We ran B2GP-PLYP-D3(BJ)//ωB97X-D3(BJ) on the gas-phase dissociative electron attachment e⁻ + Ni(dmap) → Ni + dmap⁻ (dmap: 1-dimethylamino-2-propoxo) (remark: not checked against measurements; the double hybrid and the other functionals disagree; spin-contaminated; an electronic state is unsure) and found that its thermodynamic energy threshold E_thr at 0 K is 0.90 eV.